Simulation summary

sX-LDA predicts that Cd4Hg6Se4Te5S [#6] (remark: doubtful: it includes the strain energy of another functional's geometry) has a Cd2Hg3Se2Te3–Cd2Hg3Se2S3 mixing energy (R3m endmembers as reference) of -3.956 meV per atom.

mBEEF predicts that Cd2Hg3Se2TeS2 [#6] has a Cd2Hg3Se2Te3–Cd2Hg3Se2S3 mixing energy (R3m endmembers as reference) of 21.43 meV per atom.